Calculations on bcc tin with RPA@r2SCAN yield an energy difference ΔE relative to the diamond-type (A4) structure of 135.9 meV per atom.